Computed values

Task: estimate the r²SCAN result for Zr<sub>4</sub>Ti<sub>4</sub>Ag<sub>3</sub>Hg (#107).
Answer: volume 19 Å³/atom